Calculated properties

formula; system; theory; remark; quadrupole coupling C_Q of ¹⁷O [MHz]
amorphous InGaZnO4 cooled from the melt at 270 K/ps; "O atom (bonded to 2 In and 1 Ga; 3.19 Å from the defect) at an O vacancy (charge +2; the missing O was bonded to 2 In, 1 Ga and 1 Zn; nearest metals In at 2.3 Å, Zn at 2.5 Å, In at 3.0 Å, Ga at 3.3 Å and Ga at 3.4 Å)"; HSE06 on r²SCAN geometries; "such values missed their lab check; a learned potential made the glass; includes a lasting rearrangement of the glass"; 6.24